DFT results

tetragonal AlCdZnAgS₄ (space group I4̄, No. 82)
functional: CAM-B3LYP
mixing energy relative to AgZn₂AlS₄ and AgCd₂AlS₄ in the I4̄2m structure: -1.593 meV per atom

cubic ZnNiCoTi (space group F4̄3m, No. 216), (110) surface plane, 4.1 Å film
functional: HSE06
remark: doubtful
E_vac − E_F: 4.20 eV

CrPd3Cu3, (0001) film, about 11 Å thick (on the ordered crystal's own axes), with V for the outermost Cr
functional: HSE06
D(E) averaged from about 0.2 eV below to about 0.2 eV above E_F: 0.293 states/eV per atom
spin polarisation in the vicinity of the Fermi level: 31.37 %
maximum spin magnetic moment on a single atom: 3.718 Bohr magnetons

hexagonal Zn₂CoLa₆ (space group P6̄2m, No. 189), Au_Zn, 1 in 6
functional: BEEF-vdW
D(E) averaged from about 0.4 eV below to about 0.4 eV above E_F: 1.303 states/eV per atom